Ga2 In1 Sb3 Te9, free-standing 2D crystal by GGA-PBEsol (remark: doubtful: the cell and its end members may not have kept one structure) → energy of mixing from InSbTe3 and GaSbTe3 as such sheets 1.222 meV/atom